Computed values

amorphous InGaZnO4 of low density (5.24 g/cm³), Ga atom (with a share of the trapped electrons; neighbours O at 1.84, 1.87 and 1.99 Å; nearest metal Ga at 2.57 Å; 1.45 Å from the defect) at an O vacancy (charge 0; the missing O was bonded to 2 Ga and 1 Zn; nearest metals Ga at 1.4 Å, Ga at 1.6 Å, Zn at 2.2 Å, Ga at 3.3 Å and In at 3.3 Å); HSE06 ΔSCF on r2SCAN geometries (remark: not checked against measurements; a learned potential made the glass); gallium 2p core-level binding energy minus its mean value in the film without defects -0.24 eV
(101) face of low cristobalite (SiO₂) bearing 4.9 F atoms per nm², etch step (*O)2SiF2 + CH3F(g) → (*O)SiF3 + *OCH3 (CH3F breaking the Si-O back bond; once the site has reacted with 1 HF), periodic slab with a lateral area of 1.63 nm²; r2SCAN+rVV10 (remark: this method missed its lab check on barriers); ΔE‡ relative to the adsorbed reactants 2.58 eV; transition-state energy relative to the separated reactants 2.28 eV; backward barrier 2.67 eV; effective barrier (largest energy rise from an earlier to a later state along the pathway) 2.58 eV